AcScSO6 (space group P312) by r2SCAN meta-GGA (remark: without LO-TO splitting) -> highest-frequency Γ mode without LO–TO splitting 745 1/cm